Simulation summary

With rev-vdW-DF2, we obtain for Ir(111) with adsorbed CH3CH2OH a zero-point energy change on adsorption of 0.03 eV, a net Bader charge on the adsorbate of 0.09 e, a work function change on adsorption (one adsorbate per 1.03 nm²) of -0.97 eV and a highest harmonic wavenumber of the adsorbate of 3504 cm-1.

With rev-vdW-DF2, we obtain for CH3CH(OH)CH2NCH2 on Ni-terminated δ-Ni2Si(100), axes b < a < c a zero-point energy change on adsorption of 0.05 eV, a net Bader charge on the adsorbate of 0.00 e, a work function change on adsorption (one adsorbate per 1.05 nm²) of -1.45 eV and a highest harmonic wavenumber of the adsorbate of 3457 cm-1.

Calculations on Hacac adsorbed on Si-terminated CoSi2(111) (Hacac: acetylacetone (enol)) with rev-vdW-DF2 yield a zero-point energy change on adsorption of 0.02 eV, a net Bader charge on the adsorbate of -0.99 e, a work function change on adsorption (one adsorbate per 1.12 nm²) of -0.85 eV and a highest harmonic wavenumber of the adsorbate of 3043 cm-1.

Calculations on surface-bound WF6 on silicon-terminated tetragonal WSi2(112) with rev-vdW-DF2 yield a zero-point energy change on adsorption of -0.03 eV, a net Bader charge on the adsorbate of -1.35 e, a work function change on adsorption (one adsorbate per 1.24 nm²) of 0.50 eV and a highest harmonic wavenumber of the adsorbate of 679 cm-1.

Calculations on HN(CH3)2 on the Al-terminated (001) surface of θ-phase CuAl2 with rev-vdW-DF2 yield a zero-point energy change on adsorption of 0.07 eV, a net Bader charge on the adsorbate of -0.13 e, a work function change on adsorption (one adsorbate per 1.46 nm²) of -0.65 eV and a highest harmonic wavenumber of the adsorbate of 3181 cm-1.

With rev-vdW-DF2, we obtain for SiF2 adsorbed on Si-terminated Mo5Si3(110) a zero-point energy change on adsorption of 0.05 eV, a net Bader charge on the adsorbate of -0.18 e, a work function change on adsorption (one adsorbate per 1.01 nm²) of 0.50 eV and a highest harmonic wavenumber of the adsorbate of 828 cm-1.

With rev-vdW-DF2, we obtain for tmeda adsorbed on Al/Co-terminated CoAl(110) (tmeda: tetramethylethylenediamine) a zero-point energy change on adsorption of 0.05 eV, a net Bader charge on the adsorbate of -0.21 e, a work function change on adsorption (one adsorbate per 0.91 nm²) of -1.82 eV and a highest harmonic wavenumber of the adsorbate of 3023 cm-1.

Calculations on SiBr2 adsorbed on Si-terminated tetragonal MoSi2(112) with rev-vdW-DF2 yield a zero-point energy change on adsorption of 0.04 eV, a net Bader charge on the adsorbate of -0.14 e, a work function change on adsorption (one adsorbate per 1.24 nm²) of 0.32 eV and a highest harmonic wavenumber of the adsorbate of 434 cm-1.

With rev-vdW-DF2, we obtain for Pt(111) with adsorbed CO a zero-point energy change on adsorption of 0.05 eV, a net Bader charge on the adsorbate of -0.20 e, a work function change on adsorption (one adsorbate per 1.29 nm²) of 0.20 eV and a highest harmonic wavenumber of the adsorbate of 1740 cm-1.

Calculations on Al(CH3)BrCl adsorbate on Al-terminated γ-TiAl (110) with rev-vdW-DF2 yield a zero-point energy change on adsorption of 0 eV, a net Bader charge on the adsorbate of -1.06 e, a work function change on adsorption (one adsorbate per 1.37 nm²) of 0.42 eV and a highest harmonic wavenumber of the adsorbate of 3006 cm-1.

With rev-vdW-DF2, we obtain for Al(C2H5)2Cp adsorbed on Al/Ir-terminated IrAl(110) a zero-point energy change on adsorption of 0.03 eV, a net Bader charge on the adsorbate of 0.05 e, a work function change on adsorption (one adsorbate per 1.79 nm²) of -0.68 eV and a highest harmonic wavenumber of the adsorbate of 3070 cm-1.

Calculations on RuCl4/RuSi(110) (CsCl-type, Ru/Si-terminated) with rev-vdW-DF2 yield a zero-point energy change on adsorption of 0.04 eV, a net Bader charge on the adsorbate of -1.38 e, a work function change on adsorption (one adsorbate per 0.97 nm²) of 0.33 eV and a highest harmonic wavenumber of the adsorbate of 302 cm-1.

With rev-vdW-DF2, we obtain for Ru(CH3)Cp(CO)2 adsorbed on Ru(0001) a zero-point energy change on adsorption of -0.05 eV, a net Bader charge on the adsorbate of -0.86 e, a work function change on adsorption (one adsorbate per 1.59 nm²) of -0.79 eV and a highest harmonic wavenumber of the adsorbate of 3162 cm-1.

Calculations on AlH(CH3)2 adsorbed on Al-terminated RuAl(100) with rev-vdW-DF2 yield a zero-point energy change on adsorption of 0.07 eV, a net Bader charge on the adsorbate of -0.36 e, a work function change on adsorption (one adsorbate per 1.07 nm²) of 0.14 eV and a highest harmonic wavenumber of the adsorbate of 2992 cm-1.

Calculations on the SiCl4 adsorbate on the Ni/Si-terminated NiSi(111) facet with rev-vdW-DF2 yield a zero-point energy change on adsorption of 0.02 eV, a net Bader charge on the adsorbate of -0.04 e, a work function change on adsorption (one adsorbate per 1.16 nm²) of -0.16 eV and a highest harmonic wavenumber of the adsorbate of 595 cm-1.

With rev-vdW-DF2, we obtain for CH3Cl adsorbed on Si-terminated ZrSi2(021) (axes c < a < b) a zero-point energy change on adsorption of 0.02 eV, a net Bader charge on the adsorbate of -0.08 e, a work function change on adsorption (one adsorbate per 0.92 nm²) of -0.79 eV and a highest harmonic wavenumber of the adsorbate of 3089 cm-1.